DFT results

* Nb5Mn4Co (P4/mmm): DFT-r2SCAN crystallographic density D_x 8.642 g/cc, ⟨d_NN⟩ 2.642 angstrom, a 3.056 angstrom, cell parameter along the c axis 15.29 angstrom, average Co-site bond length (14 nearest neighbors) 2.835 angstrom
* monoclinic WPtS4 (P2/m, monoclinic): r²SCAN+rVV10 crystallographic density D_x 7.329 g/cc, ⟨d_NN⟩ 2.401 angstrom, a 5.437 angstrom, b 3.413 angstrom, cell parameter along the c axis 6.195 angstrom, cell angle beta (conventional cell) 91.61 deg
* tetragonal SrCaS4 (P4/nbm, tetragonal): DFT-HSE06 crystallographic density D_x 3.160 g/cc, ⟨d_NN⟩ 2.400 angstrom, a 6.002 angstrom, cell parameter along the c axis 7.467 angstrom, average first-shell bond length around the S site 2.087 angstrom
* rhombohedral Mo2ZnC (R3m, rhombohedral): DFT-r2SCAN crystallographic density D_x 8.506 g/cc, ⟨d_NN⟩ 2.273 angstrom, a 3.001 angstrom, cell parameter along the c axis 20.22 angstrom, average Zn-site bond length (13 nearest neighbors) 2.928 angstrom